DFT results

Task: estimate the HSE06 hybrid DFT result for Sn on Si's site next to a vacancy of O in α-quartz SiO2 in P3221 (charge +1, spin 1/2, about C1 symmetry, nucleus: O with 1 Si at 1.60 Å and 1 Sn at 1.93 Å, 1.93 Å from the atom with the most spin) (remark: this charge is never the stable one).
Answer: isotropic ¹⁷O hyperfine coupling a -63.8 MHz, axial ¹⁷O hyperfine coupling b (A∥ = a + 2b) -11.6 MHz, quadrupole coupling eQVzz/h of ¹⁷O -5.84 MHz, field-gradient asymmetry η 0.34, net spin on the atom (in its Voronoi cell) 0.069 electrons and net s spin on the atom (in its PAW sphere) 0.008 electrons